Simulation summary

freestanding 6-cation-layer (-201) slab cleaved from bulk C2/m β-Ga<sub>2</sub>O<sub>3</sub>, orientation referred to a 12.2 Å × 3.0 Å × 5.8 Å cell, 2×1 periodic cell, after adsorption of 4 H<sub>2</sub>O per 45 Å² on each face | one-shot HSE06 on r²SCAN+rVV10 orbitals and geometries (remark: not checked against measurements) | energy relative to the bulk β (C2/m) phase and free H2O at 0 K: -140.1 meV per cation